FeNi3Ge4(11-20) (R3, no. 146)
functional: r²SCAN
surface energy σ: 0.78 J/m2

SrYGaTe4 (Pnma)
functional: r²SCAN
E_f: -1.28 eV atom⁻¹

RbSr2AsI2 (R-3m, no. 166)
functional: r²SCAN
E_f: -1.69 eV atom⁻¹

Zn2ZrGeN4 (Pc, no. 7)
functional: r²SCAN
decomposition energy (negative if stable): 19 meV atom⁻¹

Co2GaF7 (C2221, no. 20)
functional: r²SCAN+U
average volume per atom: 11.4 Å³ per atom

V4O9(OH) (Aem2)
functional: r²SCAN+U
density: 3.28 g/cm^3
decomposition energy (negative if stable): 38 meV atom⁻¹

B3NO6 (C2)
functional: r²SCAN
total magnetic moment per atom: 0.00 Bohr magnetons per atom

InN, spin-paired calculation
functional: r²SCAN
density: 6.86 g/cm^3
cohesive energy (E_coh): 3.69 eV atom⁻¹
lab value: InN (P63mc): density = 6.88 g/cm³, cohesive energy = 3.86 eV per atom (heats of formation)